Computed values

| compound | space group | method | result |
|---|---|---|---|
| monoclinic NbTa2Te6 | C2/m | r²SCAN+rVV10 | ρ 8.42 g/cc; energy above the lowest-energy combination of other phases -5 meV per atom; cohesive energy per atom 4.75 eV atom⁻¹; DOS(E_F) 0.36 per eV per atom |
| CaAuGa | Pnma | r2SCAN meta-GGA | ρ 8.01 g/cc; energy above the lowest-energy combination of other phases 7 meV per atom; cohesive energy per atom 3.55 eV atom⁻¹; DOS(E_F) 0.41 per eV per atom |
| monoclinic Se8V5 | C2/m | r²SCAN+rVV10 | ρ 5.69 g/cc; energy above the lowest-energy combination of other phases -18 meV per atom; cohesive energy per atom 4.55 eV atom⁻¹; DOS(E_F) 0.06 per eV per atom |
| triclinic FLuO3Se | P-1 | r²SCAN+rVV10 | ρ 5.94 g/cc; cohesive energy per atom 5.37 eV atom⁻¹ |